bare monoclinic HfO$_2$($\bar{1}$11) slab, one impact of a neutral 50 eV Ar atom, normal incidence, impact parameters 0.80 Å to O (1.2 Å deep) and 1.59 Å to Hf (1.2 Å deep), slab at 0 K, depth measured from the topmost host atom, positive inward by r²SCAN molecular dynamics (remark: one trajectory, not a mean) → depth of the projectile (at 25.2 fs) 0.55 Å, depth of the projectile (at 30.4 fs) 0.94 Å, depth of the projectile (at 79.3 fs) 2.66 Å, depth of the projectile (at 173.9 fs) 2.07 Å, depth of the projectile (at 244.6 fs) 2.77 Å, depth of the projectile (at 384.7 fs) 1.40 Å
adsorbate-free W(100), one impact of a neutral 15 eV He atom, normal incidence, impact parameters 1.63 Å to top-layer W and 1.06 Å to W at depth 1.5 Å, slab at 0 K, depth measured from the topmost host atom, positive inward by r²SCAN molecular dynamics (remark: one trajectory, not a mean) → depth of the projectile (at 0.5 fs) -3.12 Å, depth of the projectile (at 2.9 fs) -2.47 Å, depth of the projectile (at 5.3 fs) -1.82 Å, depth of the projectile (at 7.8 fs) -1.17 Å, depth of the projectile (at 10.4 fs) -0.53 Å, depth of the projectile (at 13.2 fs) 0.12 Å
adsorbate-free Pt(111), one impact of a neutral 6.8 eV Xe atom, incident at 30° from the normal, on a line that passes 0.41 Å from Pt at the top and 0.81 Å from Pt 2.3 Å below the top, slab at 0 K, depths below the host's highest atom, negative above it by r²SCAN molecular dynamics (remark: one trajectory, not a mean) → depth of the projectile (at 1.3 fs) -4.41 Å, depth of the projectile (at 24 fs) -3.78 Å, depth of the projectile (at 44.4 fs) -3.21 Å, depth of the projectile (at 65 fs) -2.65 Å, depth of the projectile (at 86.5 fs) -2.11 Å, depth of the projectile (at 101.9 fs) -1.87 Å
clean Si(100)-p(2×2) with buckled dimers, one impact of a neutral 5 eV F atom, normal incidence, impact parameters 1.79 Å to top-layer Si and 0.84 Å to Si at depth 1.4 Å, slab at 0 K, depth measured from the topmost host atom, positive inward by r²SCAN molecular dynamics (remark: one trajectory, not a mean) → depth of the projectile (at 39.1 fs) 0.30 Å, depth of the projectile (at 48.7 fs) 0.80 Å, depth of the projectile (at 71.9 fs) 1.62 Å, depth of the projectile (at 105.4 fs) 1.83 Å, depth of the projectile (at 171.1 fs) 1.98 Å, depth of the projectile (at 243.1 fs) 2.75 Å